RbKZnO$_{2}$ (I4mm, no. 107)
functional: PET-MAD-S 1.6 (machine-learned potential)
Voigt–Reuss–Hill shear modulus: 9.90 GPa
VRH Young's modulus: 27.00 GPa
C$_{11}$: 44.99 GPa
C$_{12}$: 20.59 GPa
C$_{13}$: 24.10 GPa
C$_{33}$: 80.49 GPa

Ta6NiPt3 (Amm2)
functional: PET-OMat-S (machine-learned potential)
Voigt–Reuss–Hill shear modulus: 68.13 GPa
VRH Young's modulus: 184.7 GPa
highest Γ-point phonon frequency of the simulation cell: 179.1 cm⁻¹
E$_{mix}$ (ref. Ta$_{3}$Ni$_{2}$ and Ta$_{3}$Pt$_{2}$, both I4/mmm): 2.596 meV atom⁻¹
Voigt-Reuss-Hill Poisson ratio ν$_{VRH}$: 0.355
longitudinal wave velocity of the polycrystalline aggregate: 4.213 km s⁻¹

B1 scandium arsenide
functional: PBEsol
Voigt–Reuss–Hill shear modulus: 56.30 GPa
VRH Young's modulus: 140.4 GPa
C$_{11}$: 211.9 GPa
C$_{12}$: 32.81 GPa
C$_{44}$: 40.90 GPa
highest Γ-point phonon frequency of the simulation cell: 252.7 cm⁻¹

epsilon-zirconium dihydride (I4/mmm, no. 139)
functional: PET-OMAD-S (machine-learned potential)
Voigt–Reuss–Hill shear modulus: 22.10 GPa
VRH Young's modulus: 62.69 GPa
C$_{11}$: 182.6 GPa
C$_{12}$: 108.5 GPa
C$_{13}$: 112.5 GPa
C$_{33}$: 134.3 GPa

Fe$_{3}$CoSn$_{8}$ (P422, no. 89)
functional: PET-OMat-S (machine-learned potential)
remark: not the ground state
Voigt–Reuss–Hill shear modulus: 51.98 GPa
VRH Young's modulus: 126.7 GPa
highest Γ-point phonon frequency of the simulation cell: 194.7 cm⁻¹
E$_{mix}$ (ref. FeSn$_{2}$ and CoSn$_{2}$, both I4/mcm): 15.26 meV atom⁻¹
Voigt-Reuss-Hill Poisson ratio ν$_{VRH}$: 0.219
longitudinal wave velocity of the polycrystalline aggregate: 4.124 km s⁻¹

Y$_{2}$H$_{2}$O$_{2}$SeS (Pm, no. 6)
functional: SevenNet-0 (machine-learned potential)
Voigt–Reuss–Hill shear modulus: 13.37 GPa
VRH Young's modulus: 36.99 GPa
Voigt-Reuss-Hill Poisson ratio ν$_{VRH}$: 0.383
longitudinal wave velocity of the polycrystalline aggregate: 4.422 km s⁻¹
polycrystalline shear wave velocity: 1.924 km s⁻¹
θ$_{D}$ from the mean sound velocity: 244.4 K

BaIrAs$_{2}$ (R$\bar{3}$m, no. 166)
functional: SevenNet-0 (machine-learned potential)
remark: doubtful: it relaxed to a cell whose proportions differ from the given one's by over 8%
Voigt–Reuss–Hill shear modulus: 12.92 GPa
VRH Young's modulus: 36.86 GPa
C$_{11}$: 136.0 GPa
C$_{12}$: 100.3 GPa
C$_{13}$: 57.92 GPa
C$_{33}$: 89.05 GPa

Zr$_{2}$N$_{2}$O (I4/mmm, no. 139)
functional: PET-MAD-S 1.6 (machine-learned potential)
Voigt–Reuss–Hill shear modulus: 38.74 GPa
VRH Young's modulus: 106.5 GPa
C$_{11}$: 171.1 GPa
C$_{12}$: 122.0 GPa
C$_{13}$: 111.6 GPa
C$_{33}$: 264.4 GPa

chalcopyrite cadmium silicon arsenide
functional: PBEsol
Voigt–Reuss–Hill shear modulus: 32.22 GPa
VRH Young's modulus: 83.39 GPa
C$_{11}$: 100.6 GPa
C$_{12}$: 50.95 GPa
C$_{13}$: 54.45 GPa
C$_{33}$: 86.90 GPa

MgZnCdBeSe4 (I-4)
functional: Hartree-Fock
Voigt–Reuss–Hill shear modulus: 29.08 GPa
VRH Young's modulus: 74.50 GPa
C$_{11}$: 85.23 GPa
C$_{12}$: 43.87 GPa
C$_{13}$: 43.77 GPa

ordered In$_{0.5}$Al$_{0.5}$P$_{0.5}$Sb$_{0.5}$ (P3m1, no. 156)
functional: PBEsol
Voigt–Reuss–Hill shear modulus: 28.74 GPa
VRH Young's modulus: 74.14 GPa
C$_{11}$: 100.7 GPa
C$_{12}$: 42.00 GPa
C$_{13}$: 30.53 GPa
C$_{33}$: 121.8 GPa

Al4N3P (Cm)
functional: PBEsol
Voigt–Reuss–Hill shear modulus: 81.70 GPa
VRH Young's modulus: 208.1 GPa
Voigt-Reuss-Hill Poisson ratio ν$_{VRH}$: 0.273
calculated Vickers hardness (empirical relation): 12.34 GPa
longitudinal wave velocity of the polycrystalline aggregate: 9.342 km s⁻¹
polycrystalline shear wave velocity: 5.217 km s⁻¹

Ag2CuAsS4 (I-42m)
functional: MACE-MPA-0 (machine-learned potential)
Voigt–Reuss–Hill shear modulus: 15.14 GPa
VRH Young's modulus: 41.43 GPa
C$_{11}$: 60.16 GPa
C$_{12}$: 44.81 GPa
C$_{13}$: 48.44 GPa
C$_{33}$: 73.78 GPa

BaH2 (Pnma)
functional: r²SCAN
Voigt–Reuss–Hill shear modulus: 18.17 GPa
VRH Young's modulus: 45.71 GPa
Voigt-Reuss-Hill Poisson ratio ν$_{VRH}$: 0.258
longitudinal wave velocity of the polycrystalline aggregate: 3.647 km s⁻¹
polycrystalline shear wave velocity: 2.084 km s⁻¹

zinc-blende magnesium selenide, at 0.5 GPa
functional: PBEsol
Voigt–Reuss–Hill shear modulus: 14.80 GPa
VRH Young's modulus: 40.44 GPa
C$_{11}$: 60.90 GPa
C$_{12}$: 44.79 GPa
C$_{44}$: 22.23 GPa

Mg$_{3}$Zn$_{3}$Se$_{5}$Te (P3m1, no. 156)
functional: PET-OMAD-S (machine-learned potential)
Voigt–Reuss–Hill shear modulus: 17.53 GPa
VRH Young's modulus: 47.19 GPa
C$_{11}$: 75.50 GPa
C$_{12}$: 41.22 GPa
C$_{13}$: 34.14 GPa
C$_{33}$: 89.11 GPa